DFT results

reaction Ir(C2H4)(Cp)* → Ir(C2H4)* + (Cp)* on Ir(111) / harmonic transition-state theory on r²SCAN+rVV10//rev-vdW-DF2 (remark: the same calculation in rev-vdW-DF2 missed its lab check on barriers; an adsorbate's ring lies on the surface, and has nearly left its metal) / log₁₀ of the forward rate constant k$_{f}$ (s⁻¹) at 200 °C: 9.2 / log₁₀ of the forward rate constant k$_{f}$ (s⁻¹) at 300 °C: 9.9 / log₁₀ of the forward rate constant k$_{f}$ (s⁻¹) at 400 °C: 10.4
the reaction Rh(C2H4)2(acac)* → Rh(C2H4)(acac)* + C2H4* on Rh(111) precovered with 11.4 Al per nm², 1.57 nm² cell, acac: acetylacetonate / harmonic transition-state theory on RPBE//rev-vdW-DF2 (remark: the surface itself rearranges; it may split as it lands; the layer has a lower arrangement that the search missed; the barrier may be far too high, as the path may not begin at the reactant's lowest pose; the search may have missed a lower arrangement of the layer; may be too fast, as any rise to the separated fragments isn't counted) / log₁₀ of the forward rate constant k$_{f}$ (s⁻¹) at 200 °C: 3.4 / log₁₀ of the forward rate constant k$_{f}$ (s⁻¹) at 300 °C: 5.3 / log₁₀ of the forward rate constant k$_{f}$ (s⁻¹) at 400 °C: 6.6
the reaction Ru(dmpd)2* + O* → Ru(CH3C(CH)CHC(CH2)CH3)(dmpd)* + OH* on Ru(0001), dmpd: 2,4-dimethylpentadienyl / harmonic transition-state theory on RPBE//rev-vdW-DF2 (remark: a lower path, on which other bonds change too, may exist; the barrier may be far too high, as the path may not begin at the reactant's lowest pose) / log10(k$_{f}$/s⁻¹) at 300 °C, per site at unit coverages: 0.2